Calculated properties

* tetragonal Nb-W-Pd compound Nb₆WPd in I4/mmm: r2SCAN states at Fermi level with spin-orbit coupling 0.71 per eV per atom
* tetragonal Ti-Ta-Nb compound TiTa₅Nb₂ in I4/mmm: r2SCAN states at Fermi level with spin-orbit coupling 1.40 per eV per atom, cohesive energy with spin-orbit coupling 6.85 eV/atom
* trigonal Y-Rh-Pt-In compound Y₂RhPt₃In₂ in P3m1: r2SCAN states at Fermi level with spin-orbit coupling 0.40 per eV per atom
* tetragonal Hf-Fe-In compound Hf₂FeIn in P4/mmm: r2SCAN states at Fermi level with spin-orbit coupling 0.35 per eV per atom